Simulation summary

According to GFN1-xTB (tight binding), monoclinic GeSi$_{4}$C in Cm, #8 has a calculated E$_{gap}$ of 0.0 eV.